* Ge3Si3N8 (P-6, no. 174), neutral Si antisite on the Ge site (SiGe), 28-atom supercell, elemental reference states: r2SCAN+D3(BJ) (remark: doubtful: it includes the strain energy of another functional's geometry) ΔE_f -2.47 eV
* In2Ga2SSe3 (P3m1, no. 156), Ge-for-Ga substitution (GeGa) (next to 1 Ga and 3 Se), on 1 of 8 sublattice sites: PBE+D3(BJ) a-axis lattice constant 3.874 Å, unit-cell parameter c 16.27 Å, ⟨d⟩ from the doped site to its 4 NNs 2.555 Å, volumetric strain based on volume per atom 0.602 %
* Li2ZnGeO4 (C2/m, no. 12): HSE06@PBE computed smallest direct gap 4.806 eV
* TiNb3Mo2C3 (P3m1, no. 156): LAK mean density of states in a window of roughly ±0.4 eV centred on E_F 0.480 states/eV per atom
* MgPb (C2/m, no. 12), (100) face, film thickness 5.5 Å: DFT (LDA) computed energy band gap 0.00 eV
* Ag2S (Cmcm): DFT-PBEsol a-axis lattice constant 4.665 Å, b-axis lattice constant 6.922 Å, unit-cell parameter c 7.177 Å, D_calc 7.102 g/cm3, mean nearest-neighbour distance 2.422 Å, shortest interatomic distance d_min 2.396 Å; vs observed: Ag2S (acanthite, monoclinic, P21/c): density 7.317 g/cm³
* NbWMo (Fmm2, no. 42): DFT-r2SCAN mean density of states in a window of roughly ±0.2 eV centred on E_F 0.466 states/eV per atom, average Fermi velocity 8.093 10⁵ m/s
* LiAsSe2 (C2/m): DFT-PBEsol shortest interatomic distance d_min 2.347 Å
* Pb3Sn2S5 (C2/m, no. 12), (010) face, film thickness 8.8 Å: DFT (LDA) valence band maximum below the vacuum level 4.24 eV
* NbSnS3Se (Cm, no. 8), freestanding sheet, layer number N = 1: r2SCAN+D3(BJ) E_vac − E_F 5.59 eV
* Ga5AsSb4 (Cm, no. 8), (010) face, film thickness 6.4 Å: r2SCAN+rVV10 (remark: doubtful: it includes the strain energy of another functional's geometry) specific surface energy 0.72 J m⁻²
* Ge2Si3 (R3m, no. 160), neutral interstitial Li atom (Li_i), supercell of 40 atoms, under silicon-rich conditions: DFT-r2SCAN (remark: doubtful: it includes the strain energy of another functional's geometry) ΔE_f 0.32 eV
* H2P2ZrO6 (P-3m1, no. 164), freestanding sheet, 2-layer-thick film: DFT-r2SCAN valence band maximum below the vacuum level 6.88 eV
* SnSiO4 (C222_1, no. 20): SevenNet-0 (machine-learned potential) (remark: without LO-TO splitting) maximum zone-center phonon frequency (no LO-TO splitting) 1011 cm^-1
* HgZnSeTe (P3m1, no. 156), (11-20) face, film thickness 6.4 Å: DFT-HSE06 electron affinity χ 3.65 eV
* AgCuCl2 (P3m1, no. 156), (11-20) face, film thickness 5.9 Å: DFT-PBE computed smallest direct gap 1.562 eV